GGA-PBEsol run on EuB6 (Pm-3m, no. 221), (110) surface plane, 11.7 Å thick (remark: doubtful) finished: density of states N(E) averaged over approximately EF ± 0.2 eV = 0.499 states/eV per atom, DOS spin polarization near EF = 66.99 %
GGA-PBEsol run on TaVC2 (R-3m, no. 166), (11-20) surface plane, 4.6 Å thick finished: density of states N(E) averaged over approximately EF ± 0.2 eV = 0.637 states/eV per atom
GGA-PBE run on TiTaC2 (R-3m), (11-20) surface, 7.7 Å film finished: density of states N(E) averaged over approximately EF ± 0.2 eV = 0.354 states/eV per atom
r2SCAN meta-GGA run on PdCo (Pmmm, no. 47) finished: density of states N(E) averaged over approximately EF ± 0.2 eV = 0.794 states/eV per atom, DOS spin polarization near EF = -64.57 %, largest local spin magnetic moment μ_spin = 2.121 μ_B; vs lab value: PdCo (phase not stated): ordered moment = 2 μB (for Co, neutron diffraction)
GGA-PBEsol run on In, (001) film, about 9 Å thick finished: density of states N(E) averaged over approximately EF ± 0.2 eV = 0.580 states/eV per atom
GGA-PBEsol run on WZrC2 (P-6m2, no. 187), (11-20) surface plane, 4.6 Å thick finished: density of states N(E) averaged over approximately EF ± 0.2 eV = 0.803 states/eV per atom
RPBE run on WNbS4 (Cm, no. 8), atomically thin sheet, layer number N = 1 finished: density of states N(E) averaged over approximately EF ± 0.2 eV = 0.459 states/eV per atom
GGA-PBE run on AgZrGe (I4/mmm, no. 139), (001) surface plane, 7.2 Å thick finished: density of states N(E) averaged over approximately EF ± 0.2 eV = 0.370 states/eV per atom
r2SCAN meta-GGA run on NiCoRu2 (Pmmm, no. 47) finished: density of states N(E) averaged over approximately EF ± 0.2 eV = 1.066 states/eV per atom, mean magnitude of the group velocity on the Fermi surface = 3.877 10⁵ m/s, DOS spin polarization near EF = -10.72 %, largest local spin magnetic moment μ_spin = 1.537 μ_B
PBE+D3(BJ) run on V2PAsS6 (Cm, no. 8), atomically thin sheet, 2 layers thick finished: density of states N(E) averaged over approximately EF ± 0.2 eV = 0.520 states/eV per atom, DOS spin polarization near EF = 99.90 %, largest local spin magnetic moment μ_spin = 1.803 μ_B
GGA-PBE run on Al3Ag (C2/m, no. 12), (100) surface plane, 9.6 Å thick (remark: doubtful: the k-mesh, or the interpolation on it, may be too coarse) finished: density of states N(E) averaged over approximately EF ± 0.2 eV = 0.348 states/eV per atom
GGA-PBE run on ordered Ge0.25Si0.75 (C2, no. 5) (remark: doubtful) finished: density of states N(E) averaged over approximately EF ± 0.2 eV = 0.104 states/eV per atom
GGA-PBE run on rutile IrO2, (001) surface plane, 4.7 Å thick finished: density of states N(E) averaged over approximately EF ± 0.2 eV = 1.058 states/eV per atom
DFT-LDA run on SnAgAu2 (P-6m2, no. 187), (11-20) surface plane, 4.2 Å thick finished: density of states N(E) averaged over approximately EF ± 0.2 eV = 0.471 states/eV per atom
WC run on CuAl (P4/mmm, no. 123) finished: density of states N(E) averaged over approximately EF ± 0.2 eV = 0.361 states/eV per atom
RPBE run on rock-salt NbC (Fm-3m, no. 225), (001) surface plane, 4.5 Å thick finished: density of states N(E) averaged over approximately EF ± 0.2 eV = 0.360 states/eV per atom
GGA-PBE run on SrCdAlSi2 (P3m1) finished: density of states N(E) averaged over approximately EF ± 0.2 eV = 0.408 states/eV per atom, G_VRH = 24.06 GPa, Hill-averaged Young's modulus = 62.32 GPa, elastic stiffness c11 = 87.97 GPa, elastic stiffness c12 = 39.37 GPa, elastic stiffness c13 = 30.67 GPa
GGA-PBE run on Ag3Au, (0001)-oriented slab, thickness ≈ 9 Å (remark: doubtful) finished: density of states N(E) averaged over approximately EF ± 0.2 eV = 0.186 states/eV per atom
RPBE run on orthorhombic NiGe (Pnma, no. 62) finished: density of states N(E) averaged over approximately EF ± 0.2 eV = 0.313 states/eV per atom
GGA-PBE run on Sn5Sb (Cm, no. 8), (010) surface plane, 9.1 Å thick (remark: doubtful) finished: density of states N(E) averaged over approximately EF ± 0.2 eV = 0.510 states/eV per atom
DFT-LDA run on TiNbO4 (I-4m2), (100) surface, 7.8 Å film finished: density of states N(E) averaged over approximately EF ± 0.2 eV = 0.189 states/eV per atom
GGA-PBEsol run on Si3CGe2 (I-4m2, no. 119), (100) surface plane, 5.4 Å thick finished: density of states N(E) averaged over approximately EF ± 0.2 eV = 0.425 states/eV per atom
GGA-PBEsol run on Al6AuPtLa2 (Cm, no. 8) (remark: doubtful) finished: density of states N(E) averaged over approximately EF ± 0.2 eV = 0.366 states/eV per atom
DFT-LDA run on Al3Cu2 (P-3m1, no. 164), (10-10) surface plane, 10.8 Å thick finished: density of states N(E) averaged over approximately EF ± 0.2 eV = 0.378 states/eV per atom